Simulation summary

## Bi2GaSbTe6 (No. 8)
LDA results
remark: doubtful: it includes the strain energy of another functional's geometry
E_f: -0.2 eV atom⁻¹

## Ge4SSnTe4(11-20) slab (No. 160), 6.3 Å film
HSE06 results
computed lowest direct band-gap energy E_dir: 0.876 eV

## stishovite (O2Si) (No. 136), (0 0 1) surface, 12.1 Å film
PBEsol results
ionization potential (IP): 6.6 eV
observed: O2Si (amorphous): ionisation energy 9.4 eV

## Ge3Si2Sn (No. 156), In dopant on a Sn site, 1 in 4
PET-MAD-S 1.6 (machine-learned potential) results
substitution energy: 0.1 eV